Calculated properties

Within SevenNet-0 (machine-learned potential), a Va_{Br} (q = 0) center in VBr₂I (Cmcm, no. 63) (32-atom cell, from the pure elements) (remark: doubtful: it includes the strain energy of another functional's geometry) is found to have a defect formation enthalpy ΔHf of 1.6 eV.
Within PET-OMat-S (machine-learned potential), a Sn_{Al} (q = 0) center (site 2 of 2) in SnAl₃Hf₁₂ (P4/mmm, no. 123) (32-atom cell, from the pure elements) is found to have a defect formation enthalpy ΔHf of 0.0 eV.
A Cuᵢ (q = 0) center in vanadium(III) fluoride (Pm3̄m, no. 221) (32-atom cell, F-rich) was studied in r²SCAN, where its defect formation enthalpy ΔHf equals 2.1 eV.
An Y_{Sc} (q = 0) center (site 1 of 3) in Cu₄Sc₃Y (P4/mmm, no. 123) (32-atom cell, from the pure elements) was studied in BEEF-vdW (remark: doubtful: it includes the strain energy of another functional's geometry), where its defect formation enthalpy ΔHf equals 0.3 eV.
A Vac_{Sn} (q = 0) center in Rh₆In₃B₂Sn₂ (P6̄2m, no. 189) (26-atom cell, from the pure elements) was studied in HSE06 (remark: doubtful: it includes the strain energy of another functional's geometry), where its defect formation enthalpy ΔHf equals 3.7 eV.
Within HSE06, a neutral Ir interstitial in Sc3Ir2Ga3 (P31m) (24-atom cell, from the pure elements) (remark: doubtful: it includes the strain energy of another functional's geometry) is found to have a defect formation enthalpy ΔHf of -2.1 eV.
A Pt_{Si} (q = 0) center (next to 2 Mo, 4 Pt and 2 Si) in Pt₂MoSi₃ (Pmc2₁, no. 26) (24-atom cell, from the pure elements) was studied in TM (remark: doubtful: it includes the strain energy of another functional's geometry), where its defect formation enthalpy ΔHf equals 2.3 eV.
A neutral Zn-on-Ca antisite in BaCaZnSb2 (Cmc21) (30-atom cell, from the pure elements) was studied in r²SCAN, where its defect formation enthalpy ΔHf equals 2.7 eV.
A Vac_{Ge} (q = 0) center (site 5 of 13) in SnGe₁₃ (Cm, no. 8) (42-atom cell, Ge-rich) was studied in HSE06 (remark: doubtful: it includes the strain energy of another functional's geometry), where its defect formation enthalpy ΔHf equals 2.9 eV.
A neutral Au-on-Al antisite in YAuAgAl (F-43m) (32-atom cell, from the pure elements) was studied in r²SCAN, where its defect formation enthalpy ΔHf equals 0.1 eV.
A Vac_{In} (q = 0) center (site 2 of 2) in InScO₃ (R3, no. 146) (40-atom cell, from the pure elements) was studied in r2SCAN+rVV10, where its defect formation enthalpy ΔHf equals 8.3 eV.
Within GGA-PBEsol, a Liᵢ (q = 0) center in ZnNi₄O₈ (R3̄m, no. 166) (26-atom cell, from the pure elements) (remark: not the ground state) is found to have a defect formation enthalpy ΔHf of -2.9 eV.
Within LDA, a Vac_{Ir} (q = 0) center (site 2 of 3) in Ir₅Sr₂Ge₄ (Fmmm, no. 69) (33-atom cell, from the pure elements) (remark: doubtful: it includes the strain energy of another functional's geometry) is found to have a defect formation enthalpy ΔHf of 1.0 eV.
Within SevenNet-0 (machine-learned potential), a Vac_{Si} (q = 0) center in MnGdSi (P4/nmm, no. 129) (24-atom cell, from the pure elements) is found to have a defect formation enthalpy ΔHf of 2.7 eV.
A Vac_{Ge} (q = 0) center (site 5 of 7) in Ge₇S₃Se₄ (Cm, no. 8) (42-atom cell, from the pure elements) was studied in MACE-MPA-0 (machine-learned potential), where its defect formation enthalpy ΔHf equals -0.4 eV.
Within r²SCAN, a Snᵢ (q = 0) center in SnGa₂ZnSr (Imm2, no. 44) (25-atom cell, from the pure elements) is found to have a defect formation enthalpy ΔHf of 3.3 eV.
An In_{Al} (q = 0) center in ordered In₀.₇₅Al₀.₂₅As (P3m1, no. 156) (32-atom cell, from the pure elements) was studied in optB86b-vdW (remark: doubtful: it includes the strain energy of another functional's geometry), where its defect formation enthalpy ΔHf equals 0.5 eV.
Within MACE-MPA-0 (machine-learned potential), a neutral As vacancy (site 7 of 8) in InGa3Al4As8 (Pm) (64-atom cell, from the pure elements) is found to have a defect formation enthalpy ΔHf of 2.5 eV.
Within HSE06+D3(BJ), a neutral Hf interstitial in Hf5S6Se2Te2 (Cm) (30-atom cell, from the pure elements) (remark: doubtful: it includes the strain energy of another functional's geometry) is found to have a defect formation enthalpy ΔHf of -0.8 eV.
A Vac_{O} (q = 0) center (site 2 of 4) in Ir₂TiWO₈ (Cmm2, no. 35) (24-atom cell, from the pure elements) was studied in GGA-PBEsol, where its defect formation enthalpy ΔHf equals 3.7 eV.
Within GGA-PBEsol, a Va_{O} (q = 0) center (site 5 of 6) in V₂Bi₄O₁₁ (P1̄, no. 2) (34-atom cell, from the pure elements) is found to have a defect formation enthalpy ΔHf of 4.1 eV.
Within r²SCAN, a Tiᵢ (q = 0) center in Ti₂ZrScP₂ (I4mm, no. 107) (30-atom cell, from the pure elements) is found to have a defect formation enthalpy ΔHf of 5.6 eV.
Within rMS-RPBEl, a Vac_{Se} (q = 0) center (site 2 of 6) in Zn₃Cd₂MgSe₆ (P3m1, no. 156) (36-atom cell, from the pure elements) (remark: doubtful: it includes the strain energy of another functional's geometry) is found to have a defect formation enthalpy ΔHf of 1.9 eV.
Within LDA, a W_{Mo} (q = 0) center (next to 4 S and 2 Te) in ordered W₀.₅Mo₀.₅S₁.₂₅Te₀.₇₅ (Pm, no. 6) (24-atom cell, from the pure elements) (remark: doubtful: it includes the strain energy of another functional's geometry) is found to have a defect formation enthalpy ΔHf of 0.4 eV.
A neutral O vacancy (site 1 of 5) in Cd5B3O9F (Cm) (36-atom cell, from the pure elements) was studied in r2SCAN+D4 (remark: doubtful: it includes the strain energy of another functional's geometry), where its defect formation enthalpy ΔHf equals 4.9 eV.
A Vac_{Sr} (q = 0) center in In₆Mg₂Sr (Immm, no. 71) (36-atom cell, from the pure elements) was studied in LDA (remark: doubtful: it includes the strain energy of another functional's geometry), where its defect formation enthalpy ΔHf equals 2.7 eV.
Within GGA-PBEsol, a Vac_{Ga} (q = 0) center (site 2 of 3) in Ga₃PtZr₄ (Pmm2, no. 25) (32-atom cell, from the pure elements) is found to have a defect formation enthalpy ΔHf of 3.0 eV.
A Va_{Cr} (q = 0) center (next to 4 Cr and 4 V) in Cr₅V (Cmmm, no. 65) (24-atom cell, V-rich) was studied in LAK (remark: doubtful: it includes the strain energy of another functional's geometry), where its defect formation enthalpy ΔHf equals 3.0 eV.
Within GGA-PBEsol, a Vac_{Si} (q = 0) center (next to 3 C) in Si₄C₃Ge (Pmc2₁, no. 26) (32-atom cell, from the pure elements) is found to have a defect formation enthalpy ΔHf of 3.3 eV.
Within r²SCAN, a neutral Pt-on-Nb antisite in NbRu2Pt (P4/mmm) (32-atom cell, from the pure elements) is found to have a defect formation enthalpy ΔHf of 2.6 eV.
A Vac_{Cu} (q = 0) center (next to 12 Cu) in InCu₇ (Fm3̄m, no. 225) (32-atom cell, In-rich) was studied in r²SCAN, where its defect formation enthalpy ΔHf equals 1.2 eV.
Within rMS-RPBEl, a Vac_{F} (q = 0) center (3-fold site) in GaNi₂AgF₈ (Cmmm, no. 65) (24-atom cell, from the pure elements) (remark: doubtful: it includes the strain energy of another functional's geometry) is found to have a defect formation enthalpy ΔHf of 4.5 eV.